Crystal  Symmetry  System  Theory  Remark  Result
transition state in the aqueous cleavage of the Zr-N bond of Zr(OH)3-NHZr(OH)3 (a cluster model of the oxidised surface of a nitride of Zr) by acid hydrolysis with H3O⁺  -  3 further explicit waters, etchant at 1 mol/L, hydrolysis; at this point: Zr-N breaks  ωB97M-V/SMD//B3LYP-D4  -  Zr-N Wiberg bond order (bond to the leaving group) 0.04; intrinsic atomic orbital charge on the central Zr 1.79 e; intrinsic atomic orbital charge on the leaving N -0.95 e
Al2O3 on In-terminated InP(001)  -  P atom (bonded to 4 In at 2.60 to 2.69 Å; 2.6 Å from the defect's centre; 1.6 Å into the InP from the interface) at an In dangling bond (backed by two P and one O) (charge +1; 0.6 Å into the InP from the interface) in a stack  PBEsol ΔSCF on HSE06 geometries  atoms' shifts narrowly missed their lab check; one small model of the interface; the defect has rebonded away from its first site  core-level P 2p binding-energy shift (relative to the mean line inside the InP without the defect) 0.49 eV; initial-state part of the P 2p shift (relative to the mean line inside the InP without the defect) 0.58 eV; final-state (screening) part of the P 2p shift (relative to the mean line inside the InP without the defect) -0.09 eV
MgZn7Se8  F-43m  Ru on Zn's site, an ordered alloy, on the 4b site with 4 Se neighbours at a mean 2.47 Å  r²SCAN  this charge state isn't settled  Bader charge of the Ru atom (defect charge 0) 0.65 e
Al(CH₃CH(CH₂)CH₃)F₂* on D0₂₃-ZrAl₃(110) (Al-terminated)  -  -  r2SCAN+rVV10//rev-vdW-DF2  the same calculation in rev-vdW-DF2 missed its lab check on binding energies  harmonic free energy of adsorption at 10 Pa (200 °C) -1.02 eV; harmonic free energy of adsorption at 10 Pa (300 °C) -0.74 eV; harmonic free energy of adsorption at 10 Pa (400 °C) -0.46 eV